crystal  functional  formation energy [eV/atom]  lab value
orthorhombic chromium monoboride  revPBE  -0.51  formation enthalpy = -75.3 kJ/mol, or -0.39 eV/atom (298.15 K)